{"formula": "cubic La3Cu3Bi4", "sg": "I-43d", "case": "Bi vacancy", "xc": "r2SCAN+rVV10 with HSE06 band edges", "(0/1−) thermodynamic transition level above the valence band edge [eV]": 0.17, "(0/1−) thermodynamic transition level below the conduction band edge [eV]": 0.36}
{"formula": "(101)-oriented orthorhombic Ba2RhPdIn6 surface", "sg": "Immm", "case": "outermost layer Pd, subsurface 2 In", "xc": "r²SCAN", "work function [eV]": 4.00}
{"formula": "Ti3VC3", "sg": "Cmcm", "case": "(010) surface, ending in V over Ti2C3", "xc": "r²SCAN", "outward relaxation of surface V atoms relative to the slab center [Å]": -0.65}
{"formula": "Y3NbO7", "sg": "P-1", "case": "(210) surface, ending in 2 O over O, O, 2 O and O, from the bulk band edges", "xc": "r²SCAN", "E_vac − E_CBM [eV]": 3.10}
{"formula": "(11-1)-oriented monoclinic Cu2ZnSiTeSe3 surface", "sg": "Cm", "case": "outermost layer half a layer of Zn, subsurface Se, from the bulk band edges", "xc": "r²SCAN", "VBM depth below vacuum [eV]": 5.00}
{"formula": "defect chalcopyrite zinc gallium telluride", "sg": "I-4", "xc": "r2SCAN+rVV10", "V/N [Å³/atom]": 30.1}
{"formula": "β-silicon nitride", "case": "complex of O replacing N and P replacing Si", "xc": "PBE0", "(2+/0) thermodynamic transition level above the valence band edge [eV]": 2.18, "(0/2−) thermodynamic transition level above the valence band edge [eV]": 4.91}
{"formula": "ZnGa4As4S", "sg": "R3m", "case": "(11-20) surface, ending in ZnGa4As4S over ZnGa4As4S, from the bulk band edges", "xc": "HSE06", "VBM depth below vacuum [eV]": 5.25}